DFT results

With HSE06, we obtain for La2PtSe in R-3m an electronic density of states near the Fermi level (within about 0.2 eV) of 0.436 states/eV per atom. Calculations on the (010) surface of Cu2 Ni1 Sc3 in Cmmm (13.4 Å film) with r²SCAN+rVV10 yield an electronic density of states near the Fermi level (within about 0.2 eV) of 0.769 states/eV per atom. Calculations on the (11-20) surface of Mg2Au4AgAl in R-3m (4.5 Å film) with HSE06 yield an electronic density of states near the Fermi level (within about 0.2 eV) of 0.328 states/eV per atom. Calculations on the (110) surface of Pt4 Ru1 W5 in P4/mmm (7.7 Å film) with r2SCAN yield an electronic density of states near the Fermi level (within about 0.2 eV) of 0.732 states/eV per atom. With HSE06, we obtain for the (001) surface of CaAg4P2 in P42/mnm (6.1 Å film) an electronic density of states near the Fermi level (within about 0.2 eV) of 0.125 states/eV per atom. With LDA, we obtain for the (110) surface of Fe1 In1 Sc2 in P4/mmm (6.7 Å film) an electronic density of states near the Fermi level (within about 0.2 eV) of 1.511 states/eV per atom, a degree of spin polarisation around EF of -32.64 % and a largest atomic spin magnetic moment of 2.330 Bohr magnetons. Calculations on Cr1 N4 Ti3 in R-3m with PBEsol yield an electronic density of states near the Fermi level (within about 0.2 eV) of 0.367 states/eV per atom, a degree of spin polarisation around EF of -9.33 %, a G_VRH of 192.7 GPa, a modulus of elasticity (Hill average) of 475.3 GPa, an elastic constant C11 of 557.4 GPa and an elastic constant C12 of 166.1 GPa. With HSEsol, we obtain for the (100) surface of Mg1 Mn1 P1 in P4/nmm (5.6 Å film) an electronic density of states near the Fermi level (within about 0.2 eV) of 0.137 states/eV per atom, a degree of spin polarisation around EF of 55.45 % and a largest atomic spin magnetic moment of 4.024 Bohr magnetons.